Computed values

MoI₄ on tetragonal MoSi₂(112), Si-terminated, precovered with CH₃ (6.5 nm⁻²), 1.24 nm² cell by rev-vdW-DF2 (remark: the surface itself rearranges; the layer has a lower arrangement that the search missed; may include a further rebuilding of the surface) -> longest intra-adsorbate Mo-I bond length 2.60 angstrom